Calculations on Ti3Fe2Zn [P4/mmm] (at 5 GPa) with SevenNet-l3i5 (machine-learned potential) (remark: without LO-TO splitting) yield a highest-frequency Γ mode without LO–TO splitting of 304 1/cm.

With PET-MAD-S 1.6+D3(BJ) (machine-learned potential), we obtain for CsRb2Ir3S6 [Cm] (-1% biaxial strain in the (001) plane) a lowest q = 0 optical phonon frequency ν_opt (minus sign if imaginary) of 71.18 1/cm.